Calculated properties

Within DFT (r2SCAN), Ru5Ni [P-6m2] (+2.4% uniaxial strain along [1-100]) is found to have a density of states N(E) averaged over approximately EF ± 0.2 eV of 0.922 states/eV per atom, a strain energy Es of 10.11 meV atom⁻¹ and a uniaxial tensile stress (negative in compression) of 10.21 GPa.
Within MACE-MPA-0 (machine-learned potential), W2GeSi3 [Cm] is found to have an E_f of -0.25 eV atom⁻¹.